DFT results

A neutral oxygen monovacancy (next to 2 Al, 1 V and 1 Zn) in Al1 O4 V1 Zn1 (Imma) (28-atom cell, μ$_{i}$ = μ$_{i}$(pure element)) was studied in r²SCAN, where its defect formation energy equals 5.77 eV. Within r²SCAN, the (001) surface plane of La3 P1 Se2 (Immm) (12.8 Å thick) is found to have an E$_{vac}$ − E$_{F}$ of 2.40 eV. Within HISS+SOC, neutral oxygen at an interstitial site in Al1 Ga2 N5 Sc2 (C2/m) (supercell of 30 atoms) is found to have a calculated maximum bandgap in the neighbourhood of the Fermi energy of 3.382 eV and a calculated highest occupied to lowest unoccupied eigenvalue gap of 3.382 eV. A thin film exposing the (101) face of Cu1 Ir1 Ru1 (thickness ≈ 10 Å) was studied in GGA-PBEsol, where its E$_{vac}$ − E$_{F}$ equals 4.81 eV. Ge substituting for Mo in 3R-MoS2 (R3m) (1 in 16) was studied in r²SCAN+D3(BJ), where its substitutional energy equals 5.31 eV. Within GGA-PBEsol, a neutral Y vacancy in Y2Ni4CuP3 (P-4m2) (40-atom cell) is found to have an electronic DOS in a window of about ±0.4 eV centered on the Fermi energy of 0.547 states/eV per atom. Within MACE-MPA-0+D3(BJ) (machine-learned potential), Ir1 P1 S3 Se1 (C2/m) is found to have a bulk modulus B of 41 GPa. Within HSE, the (311) surface plane of L12 MnPt$_{3}$ (Pm$\bar{3}$m) (5.8 Å thick) (remark: doubtful: it includes the strain energy of another functional's geometry) is found to have a surface energy σ of 2.06 J m⁻².